threefold-coordinated Ga atom with one dangling bond and three N neighbours, near the interface between SiO2 and the polar faces of Al0.25Ga0.75N, interface 1: metal-face Al0.25Ga0.75N(0001)/SiO2, 0.6 Å into Al0.25Ga0.75N by hybrid DFT (HSE06) (remark: one site in one model; this method failed its lab check on Si and SiC) -> defect transition level (+1/0) above EV of Al0.25Ga0.75N 3.08 eV, conduction band minimum of Al0.25Ga0.75N minus the (+1/0) charge transition level 0.64 eV, Et − Ev (+1/0), a-SiO2 4.06 eV, trap depth below the conduction band of amorphous SiO2, +1/0 transition 3.41 eV
an O vacancy near the interface of Al2O3 on Al0.25Ga0.75N(0001), 0.8 Å into the amorphous Al2O3 from interface 1, the Ga face, (0001), of Al0.25Ga0.75N against Al2O3, at a site bonded to 2 Al + 1 Ga by HISS (remark: one site in one model; a metastable level in HSE06; the same calculation in HSE06 missed its lab check) -> defect transition level (+1/0) above EV of Al0.25Ga0.75N 2.85 eV
N vacancy near the interface of a Si3N4 layer on the polar faces of Al0.25Ga0.75N, Al0.25Ga0.75N(000-1)/a-Si3N4, N face, interface 2, 1.8 Å into a-Si3N4, site coordinated by 3 Si by DFT (r2SCAN) (remark: one site in one model; one charge is only metastable; the glass itself may hold the carrier; the same calculation in HSE06 missed its lab check) -> defect transition level (+3/+2) above EV of Al0.25Ga0.75N 0.61 eV
an N vacancy near the interface of pseudomorphic Al0.25Ga0.75N on GaN(0001), 4.2 Å into the GaN from interface 1, the Ga face, (0001), of GaN against Al0.25Ga0.75N, at a site bonded to 4 Ga by hybrid DFT (HSE06) (remark: one site in one model; a metastable level; this method missed its lab check) -> defect transition level (+2/+1) above EV of Al0.25Ga0.75N 0.68 eV, conduction band minimum of Al0.25Ga0.75N minus the (+2/+1) charge transition level 3.04 eV